Simulation summary

r2SCAN+rVV10 gives the reaction O-WF4(OH)* + H2O → O-WF3(OH)2* + HF (co-reactant's ligand exchange; following O-H* + WF6 → O-WF5* + HF and then O-WF5* + H2O → O-WF4(OH)* + HF; the grafted W is bonded to one O of the surface) on α-cristobalite SiO2(101) with a single-silanol density of 4.9 nm⁻² (cell area 1.63 nm²) (remark: this method missed its lab check on barriers) an energy barrier relative to the adsorbed reactants of 1.23 eV, an E_TS relative to the separated reactants of 0.37 eV and a reverse activation energy relative to the adsorbed products of 0.65 eV. ωB97M-V//r2SCAN+rVV10 predicts that the etch step (*N)2TiF2 + HF(g) + H2O(g) → (*N)TiF3 + *NH + H2O(g) (HF breaking the Ti-N back bond, with H2O as the proton's relay; once the site has reacted with 1 HF; Ti in place of the reacting Si atom; the site also has a dative bond to *NH2) on β-Si3N4(0001) surface with 6.0 NH2 and 6.0 NH groups per nm² (1.50 nm² supercell) (remark: r2SCAN+rVV10 missed its lab check on barriers) has an activation barrier relative to the adsorbed state of 0.89 eV, a TS energy relative to separated reactants of -0.39 eV and a backward barrier from an intermediate of 1.01 eV. rev-vdW-DF2//r2SCAN+rVV10 gives the etch step (*Ge)2(*GeH)Ge(OH) + HF(g) → (*Ge)(*GeH)GeF(OH) + *GeH (HF breaking the Ge-Ge back bond) on Ge(100)-(2×1), with one H on each dimer atom (1.28 nm² cell) (remark: r2SCAN+rVV10 missed its lab check on barriers) an activation barrier relative to the adsorbed reactants of 1.73 eV, a barrier height relative to the separated reactants of 1.09 eV and a reverse activation energy of 0.99 eV. RPBE//r2SCAN+rVV10 predicts that the reaction PH3(g) → PH2* + H* (dissociative adsorption; PH2 goes to the Ga atom and H to the As atom) at two bonded surface atoms (bare Ga and bare As) on clean GaAs(110), strained by −3.0% in its plane (1.27 nm² cell) (remark: r2SCAN+rVV10 missed its lab check on barriers) has an activation barrier relative to the adsorbed state of 1.43 eV, a transition state energy with respect to the isolated reactants of 1.28 eV and a reverse activation energy of 1.13 eV. RPBE//r2SCAN+rVV10 predicts that the reaction PCl3(g) → PCl2* + Cl* (dissociative adsorption; PCl2 goes to the Si adatom and Cl to the Si rest atom) at an adatom and the nearest rest atom (bare Si and bare Si) on clean Si(111)-2×2 with adatoms (1.54 nm² cell) (remark: r2SCAN+rVV10 missed its lab check on barriers) has an activation barrier relative to the adsorbed state of 0.10 eV, a transition state energy with respect to the isolated reactants of 0.28 eV, a reverse activation energy of 2.22 eV and an overall reaction barrier, maximum energy rise from any state to a subsequent state of 0.28 eV. ωB97M-V//r2SCAN+rVV10 gives the reaction CH3* + H* → CH4(g) (recombinative desorption) at two bonded surface atoms (In-CH3 and P-H) on otherwise clean InP(111)A-2×2 (1.80 nm² cell) (remark: r2SCAN+rVV10 missed its lab check on barriers; a higher saddle may lie on the way) an activation energy of 1.98 eV and a reverse activation energy from the adsorbed products of 2.39 eV. HSE06-D3(BJ)//r2SCAN+rVV10 predicts that the reaction Ta(NtBu)(NEt2)3 → Ta(NtBu)(NEt2)2* + NEt2* (dissociative adsorption) on bare α-Al2O3(0001) (cell area 1.37 nm²) (remark: r2SCAN+rVV10 missed its lab check on barriers) has an energy barrier relative to the adsorbed reactants of 0.66 eV, an E_TS relative to the separated reactants of -3.87 eV and a reverse activation energy of 0.10 eV. HSE06-D3(BJ)//r2SCAN+rVV10 predicts that the reaction O-Ti(OiPr)3* + H2O → O-Ti(OH)(OiPr)2* + iPrOH (co-reactant's ligand exchange; following O-H* + Ti(OiPr)4 → O-Ti(OiPr)3* + iPrOH; the grafted Ti is bonded to two O of the surface) on hydroxylated m-ZrO2(-111) surface with 4.5 nm⁻² of bridging OH (cell area 1.33 nm²) (remark: r2SCAN+rVV10 missed its lab check on barriers) has an energy barrier relative to the adsorbed reactants of 0.83 eV, an E_TS relative to the separated reactants of 0.24 eV, a reverse activation energy relative to the adsorbed products of 0.09 eV and an overall activation energy (maximum energy increase from any state to any later state, including desorption) of 0.90 eV. RPBE//r2SCAN+rVV10 gives the etch step *OH + *OH → *O + H2O(g) (H2O forming from OH and a neighbouring OH; once the site has reacted with 2 HBr) on bare hexagonal La2O3(0001) (1.20 nm² cell) (remark: not checked against measurements; the initial surface may have a lower form) an activation energy of 1.22 eV. RPBE//r2SCAN+rVV10 predicts that the ligand transfer F* + SiF2Cl2 → Cl* + SiF3Cl, which hands Cl to a top Li atom (originally bonded to 5 F) on (100) LiF (1.18 nm² supercell) (remark: r2SCAN+rVV10 missed its lab check on barriers; a lower path may exist) has an activation barrier relative to the adsorbed state of 1.21 eV, a TS energy relative to separated reactants of 1.44 eV, a reverse activation energy from the adsorbed products of 1.21 eV and an overall energy barrier, desorption included (largest energy rise from any state to any later state) of 1.44 eV. r2SCAN on r2SCAN+rVV10 geometries gives the reaction Si-H + HBr → Si-Br + H2 of one molecule with one Si-H bond in a-Si:H with 10 at.% H (H12Si108 model) (attack on Si at one representative 1.5 Å bond, its nearest-neighbour distances being 1.50 Å to H and 2.38, 2.39 and 2.41 Å to Si, with the outgoing H attached to 1 Si) (remark: barely checked against measurements; a learned potential made the glass; probably about 0.2 eV too low, to judge by coupled cluster on molecules) a reaction barrier measured from the molecule's most stable state beside the bond of 0.18 eV. RPBE//r2SCAN+rVV10 gives the reaction O-SiH(NMe2)2* + H2O → O-SiH(NMe2)(OH)* + HNMe2 (co-reactant's ligand exchange; following O-H* + SiH(NMe2)3 → O-SiH(NMe2)2* + HNMe2; the grafted Si is bonded to one O of the surface) on hydroxylated HfO2(-111) of the monoclinic phase, with 2.3 terminal and 2.3 bridging OH groups per nm² (cell area 1.31 nm²) (remark: r2SCAN+rVV10 missed its lab check on barriers; a higher saddle may lie on the way; the barrier may be largely the molecule's release from another site) an energy barrier relative to the adsorbed reactants of 1.40 eV and an E_TS relative to the separated reactants of 0.72 eV. r2SCAN+rVV10 predicts that the reaction C2H5* → H* + C2H4(g) (β-hydride elimination; the group's β H atom goes to a surface Sb atom that is three or more bonds from its site) at two bonded surface atoms (In-C2H5 and bare Sb) on otherwise unpassivated InSb(110) surface (1.80 nm² supercell) (remark: not checked against measurements) has an activation energy from the start of the reaction path of 1.59 eV, a reverse activation energy from the adsorbed products of 0.09 eV and an overall activation energy, largest rise from any state to a later one, with desorption included of 1.70 eV. r2SCAN+rVV10 gives the reaction Si-C + HCl → Si-Cl + H-C of one molecule with one Si-C bond in amorphous Si40C44H60 (SiC:H, [H] = 42 at.%) (at the bond with the lowest-energy activated complex found) (remark: barely checked against measurements; the glass is a bond-switching model; probably about 0.2 eV too low, to judge by coupled cluster on molecules; the molecule may have easier ways to react) a reaction barrier measured from the molecule's most stable state beside the bond of 0.66 eV. r2SCAN+rVV10 predicts that the reaction O-H* + Zn(iPr)2 → O-Zn(iPr)* + C3H8 (first ligand exchange) on hydroxylated wurtzite ZnO(0001) (5.6 bridging OH nm⁻²) (1.08 nm² supercell) (remark: this method missed its lab check on barriers; a barrierless path may exist; a lower path may exist; the polar slab has an unscreened field) has an activation barrier relative to the adsorbed state of 0.49 eV, a transition state energy with respect to the isolated reactants of -0.87 eV, a reverse activation energy from the adsorbed products of 1.32 eV and an overall activation energy, largest rise from any state to a later one, with desorption included of 0.49 eV. rev-vdW-DF2 on r2SCAN+rVV10 geometries gives the reaction Ge-Se + HF → Ge-F + H-Se of one molecule with one Ge-Se bond in amorphous phase of GeSe2 (at the bond with the lowest-energy activated complex found) (remark: barely checked against measurements; a learned potential made the glass; probably about 0.2 eV too low, to judge by coupled cluster on molecules) a reaction barrier measured from the molecule's most stable state beside the bond of 0.41 eV. HSE06-D3(BJ)//r2SCAN+rVV10 predicts that the reaction O-H* + Sn(dmamp)2 → O-Sn(dmamp)* + Hdmamp (first ligand exchange; dmamp = 1-dimethylamino-2-methyl-2-propoxo) on hydroxylated rutile SnO2 (110) surface with terminal and bridging OH densities of 4.7 and 4.7 nm⁻² respectively (1.29 nm² supercell) (remark: r2SCAN+rVV10 missed its lab check on barriers; a lower path may exist; crowded by its periodic images; its electronic state is in doubt; sensitive to the slab's thickness) has an activation barrier relative to the adsorbed state of 0.69 eV, a transition state energy with respect to the isolated reactants of -0.31 eV, a reverse activation energy from the adsorbed products of 0.18 eV and an overall activation energy, largest rise from any state to a later one, with desorption included of 0.69 eV. HSE06-D3(BJ)//r2SCAN+rVV10 gives the etch step *NH + HI(g) → I (on 1 Al) + *NH-H (HI splitting its H-I bond) on AlN(10-10) surface with one terminal Al-F bond per top-layer Al and one terminal N-H bond per top-layer N (cell area 0.93 nm²) (remark: not checked against measurements) an activation barrier relative to the adsorbed reactants of 2.42 eV, a barrier height relative to the separated reactants of 1.91 eV, a reverse activation energy of 0.23 eV and an effective barrier (largest energy rise from an earlier to a later state along the pathway) of 2.42 eV. rev-vdW-DF2//r2SCAN+rVV10 predicts that the reaction O-H* + InMe2(dmp) → O-InMe(dmp)* + CH4 (first ligand exchange; dmp = 3-dimethylaminopropyl) on a-InGaZnO4 at a surface coverage of 6.9 OH/nm² (cell area 1.16 nm²) (remark: r2SCAN+rVV10 missed its lab check on barriers; one patch of a glass that a learned potential made) has an energy barrier relative to the adsorbed reactants of 0.60 eV, an E_TS relative to the separated reactants of -0.41 eV, a reverse activation energy relative to the adsorbed products of 1.76 eV and an overall activation energy (maximum energy increase from any state to any later state, including desorption) of 0.60 eV. r2SCAN on r2SCAN+rVV10 geometries predicts that the reaction Si-C + HCl → Si-Cl + H-C of one molecule with one Si-C bond in hydrogenated amorphous silicon carbonitride (a-SiCN:H, 21 at.% H, Si46N32C26H28 cell) (at the bond with the lowest-energy activated complex found) (remark: barely checked against measurements; the glass is a bond-switching model; this glass's gap and easiest reactions may be those of defects; probably about 0.2 eV too low, to judge by coupled cluster on molecules; the molecule may have easier ways to react) has a reaction barrier measured from the molecule's most stable state beside the bond of 1.02 eV. ωB97M-V//r2SCAN+rVV10 gives the reaction O-GaEt2* + H2O → O-GaEt(OH)* + C2H6 (co-reactant's ligand exchange; following O-H* + GaEt3 → O-GaEt2* + C2H6; the grafted Ga is bonded to one O and one OH of the surface) on bixbyite In2O3(111) ALD starting surface with 3.4 bridging hydroxyls (OH) per nm² (1.78 nm² supercell) (remark: r2SCAN+rVV10 missed its lab check on barriers; a higher saddle may lie on the way; the barrier may be largely the molecule's release from another site) an activation barrier relative to the adsorbed state of 1.49 eV, a transition state energy with respect to the isolated reactants of 0.40 eV and a reverse activation energy from the adsorbed products of 1.50 eV. rev-vdW-DF2//r2SCAN+rVV10 predicts that the reaction CoCp2 → Co(C5H5)* + C5H5* (dissociative adsorption) on Mo(110) clean surface (1.12 nm² supercell) (remark: r2SCAN+rVV10 missed its lab check on barriers; a higher saddle may lie on the way; crowded by its periodic images; the saddle covers only a later part of the step; the saddle covers only part of the step) has an activation energy from an intermediate of 1.26 eV, a transition state energy with respect to the isolated reactants of -3.20 eV and a reverse activation energy of 1.68 eV. rev-vdW-DF2//r2SCAN+rVV10 gives the etch step (*GeH)(*Si)2Si(OH) + H2O(g) → (*Si)2Si(OH)2 + *GeH2 (H2O breaking the Si-Ge dimer bond) on H-terminated Si0.5Ge0.5(100)-(2×1) with one H per dimer atom (target Si bound before the step to O at 1.66 Å, Ge at 2.47 Å and two Si neighbours at 2.35 and 2.36 Å, 2.47 Å bond severed, in-plane cell area 1.22 nm²) (remark: r2SCAN+rVV10 missed its lab check on barriers; one random arrangement of the alloy) an activation barrier relative to the adsorbed reactants of 1.12 eV. rev-vdW-DF2//r2SCAN+rVV10 predicts that the reaction Ga(CH3)3(g) → Ga(CH3)2* + CH3* (dissociative adsorption) at two atoms of one trimer (bare As and bare As) on clean InAs(111)B-(2×2) surface (1.92 nm² supercell) (remark: r2SCAN+rVV10 missed its lab check on barriers) has an activation barrier relative to the adsorbed state of 1.45 eV, a transition state energy with respect to the isolated reactants of 0.92 eV and an overall reaction barrier, maximum energy rise from any state to a subsequent state of 1.45 eV. r2SCAN+rVV10 gives the reaction H(g) + H* → H2(g) (abstraction by a radical) at a surface Si atom at a step's edge on H-covered 4H-SiC(000-1) with bilayer steps (2.62 nm² cell) (remark: this method missed its lab check on barriers; no saddle was found) an activation energy from the start of the reaction path of 0.00 eV and an overall activation energy, largest rise from any state to a later one, with desorption included of 0.06 eV. rev-vdW-DF2//r2SCAN+rVV10 gives the reaction AlCl3 → AlCl2* + Cl* (dissociative adsorption) on TiN(100) surface, no adsorbates or surface termination groups (1.16 nm² supercell) (remark: r2SCAN+rVV10 missed its lab check on barriers; its electronic state is in doubt) an activation barrier relative to the adsorbed state of 1.15 eV. rev-vdW-DF2//r2SCAN+rVV10 predicts that the ligand transfer F* + HCOOH → HCOO* + HF, which hands HCOO to a top Zr atom (originally bonded to 6 F) on β-ZrF4 (-111) facet (1.80 nm² supercell) (remark: r2SCAN+rVV10 missed its lab check on barriers; the barrier may be largely the molecule's release from another site; the saddle may be that of another motion) has an activation barrier relative to the adsorbed state of 1.43 eV, a TS energy relative to separated reactants of 0.40 eV and a reverse activation energy from the adsorbed products of 0.00 eV.